DFT results

Q: What does r²SCAN give for CsGeB3O7 (Pna21) (remark: signs depend on the cell's orientation)?
A: The electrons' part of the Pockels coefficient (r33) is -0.76 pm/V, the electrons' part of the Pockels coefficient (r23) is 0.52 pm/V, the electrons' part of the Pockels coefficient (r51) is 0.22 pm/V, the electrons' part of the Pockels coefficient (r42) is 0.50 pm/V and the electrons' part of the Pockels coefficient (r13) is 0.24 pm/V.

Task: estimate the r²SCAN result for wurtz-stannite ZnCu2SiS4 (remark: signs depend on the cell's orientation).
Answer: second-harmonic coefficient (d33) 9.25 pm/V, second-harmonic coefficient (d31) 2.54 pm/V and second-harmonic coefficient (d32) 0.36 pm/V

Q: What does HSE06 with spin–orbit coupling give for p-type carriers in SnCaBa2Se4 (P2/m)?
A: The Seebeck coefficient at 900 K (doping 1e+18 per cm³) is 729 μV/K, the Seebeck coefficient at 900 K (doping 1e+19 per cm³) is 531 μV/K, the Seebeck coefficient at 900 K (doping 1e+20 per cm³) is 335 μV/K and the Seebeck coefficient at 900 K (doping 1e+21 per cm³) is 148 μV/K.

Task: estimate the r²SCAN result for MgBeSn2P4 (I-4) (at 600 K).
Answer: lattice thermal conductivity (a) 9.3 W/(m K), lattice thermal conductivity (b) 9.3 W/(m K) and lattice thermal conductivity (c) 8.9 W/(m K)

Task: estimate the r²SCAN result for Bi2GeO5 (Cm).
Answer: highest polar longitudinal frequency 782 cm-1

Q: What does r²SCAN give for PuB2H8 (R-3m)?
A: The mean phonon frequency is 1051 cm-1, the Debye temperature of the mean phonon frequency is 2016 K, the widest phonon gap is 1019 cm-1, the zero point energy is 195.4 meV/atom and the isochoric specific heat at 298 K is 0.412 J/(g K).

Q: What does r²SCAN give for HgAg2SiS4 (I-42m)?
A: The elastic constant (C11) is 77.7 GPa, the elastic constant (C12) is 56.6 GPa, the elastic constant (C13) is 55.0 GPa, the elastic constant (C33) is 80.1 GPa, the elastic constant (C44) is 18.8 GPa and the elastic constant (C66) is 25.9 GPa.

Task: estimate the r²SCAN result for ZnS (P3m1) (at 600 K).
Answer: frequency below which heat is carried (50%) 52 cm-1 and frequency below which heat is carried (90%) 110 cm-1